Calculated properties

Within r2SCAN-D4/SMD//B3LYP-D4, acid hydrolysis of the Si–O bond in the SiO2 cluster model Si(OH)2F-OSiH3 by aqueous H3O⁺ (2 extra explicit H2O, [etchant] = 1 M, associative pathway) (remark: this method missed its lab check; in ωB97M-V/SMD it lies below a neighboring minimum, so is no barrier from that side; the vibrations don't confirm a saddle; probably too high, as the hydronium must stay beside the bond) is found to have a Gibbs energy of the second transition state relative to the separated reactants (H transfer, 25 °C) of 70.7 kJ/mol. Within r2SCAN-D4/SMD//B3LYP-D4, Si–N bond cleavage by aqueous HF2⁻ in the silicon nitride cluster model Si(NH2)3-NHSiH3 (3 extra explicit H2O, [etchant] = 1 M, associative pathway) (remark: this method missed its lab check; in ωB97M-V/SMD it lies below a neighboring minimum, so is no barrier from that side) is found to have a Gibbs energy of the second transition state relative to the separated reactants (H transfer, 25 °C) of 13.7 kJ/mol. Within ωB97M-V/SMD//B3LYP-D4, Si-O bond breaking by aqueous HF etchant in a Si(OH)3-OB(OH)2 cluster model of BSG (borosilicate glass) (3 extra explicit H2O, [etchant] = 1 M, associative pathway) (remark: this method missed its lab check; in ωB97M-V/SMD it lies below a neighboring minimum, so is no barrier from that side) is found to have a Gibbs energy of the second transition state relative to the separated reactants (H transfer, 25 °C) of 29.3 kJ/mol and a Gibbs energy of the third transition state relative to the separated reactants (Si-O breaks, 25 °C) of 29.2 kJ/mol. Within r2SCAN-D4/SMD//B3LYP-D4, silicon–bromine bond scission in SiH3-Br on reaction with HF2⁻ under aqueous conditions (3 extra explicit H2O, [etchant] = 1 M, associative pathway) (remark: this method missed its lab check; no saddle was found, so a constrained structure stands in for it) is found to have a Gibbs energy of the second transition state relative to the separated reactants (Si-Br breaks, 25 °C) of -12.0 kJ/mol.